Calculations on Si3Ge:Sb (P-4m2, [Sb] = 1.9×10²⁰ cm⁻³, 0.521% of Si sites) (ordered alloy, charge-neutral dopants repeated periodically, Si_2Ge_2-coordinated site, cell at the pristine-host r2SCAN lattice, site symmetry mm2 (C2v), spin-orbit omitted) with LAK on r²SCAN geometries (remark: not checked against measurements; another form is close in energy, and other methods may prefer it) yield a number of free electrons per dopant of 1.

With r2SCAN, we obtain for Si-doped α-Ga2O3 (space group R-3c), 1.56% Si on the Ga sublattice, 6.5×10²⁰ cm⁻³ (neutral dopants on a regular lattice, r2SCAN cell of the dopant-free crystal, SOC off) (remark: not checked against measurements) a number of free electrons per dopant of 1.

With HSE06 on r²SCAN geometries, we obtain for cubic ZnS (F-43m) with I on 6.25% of the S sites (1.6×10²¹ cm⁻³) (periodic array of neutral dopants, at the undoped r2SCAN lattice, no spin-orbit coupling) (remark: not checked against measurements) a number of free electrons per dopant of 1 and a computed band gap of the undoped host of 3.355 eV.

With r2SCAN, we obtain for H_O-doped cubic SrTiO3 (Pm-3m) at 1.23% O-site occupancy (6.2×10^20 cm^-3) (neutral dopants on a regular lattice, r2SCAN cell of the dopant-free crystal, SOC off) (remark: not checked against measurements) a number of free electrons per dopant of 1.

Calculations on cubic In2O3 (space group Ia-3) in which Ti replaces 1.56% of the In atoms (4.8×10²⁰ cm⁻³) (neutral dopant in a periodic supercell, site coordinated by 6 O, undoped r2SCAN lattice parameters, site symmetry 2, without SOC) with LAK on r²SCAN geometries (remark: not checked against measurements; another form is close in energy, and other methods may prefer it) yield a number of free electrons per dopant of 1.

With HSE06 on r²SCAN geometries, we obtain for BP (F-43m) with a substitutional selenium concentration of 2.7×10²¹ cm⁻³ (6.25% of the phosphorus sublattice) (neutral dopants on a regular lattice, r2SCAN cell of the dopant-free crystal, SOC off) (remark: not checked against measurements) a number of free electrons per dopant of 1 and a computed band gap of the undoped host of 1.962 eV.

With LAK on r²SCAN geometries, we obtain for InN:S (P6_3mc, N_S = 8.9×10²⁰ cm⁻³, substitutional on 2.78% of the N sublattice) (neutral dopants on a regular lattice, r2SCAN cell of the dopant-free crystal, SOC off) (remark: not checked against measurements) a number of free electrons per dopant of 1.

Calculations on α-Ga2O3 (R-3c) with Sn on 3.12% of the Ga sites (1.3×10²¹ cm⁻³) (periodic array of neutral dopants, at the undoped r2SCAN lattice, no spin-orbit coupling) with HSE06 on r²SCAN geometries (remark: not checked against measurements) yield a number of free electrons per dopant of 1 and a computed band gap of the undoped host of 4.616 eV.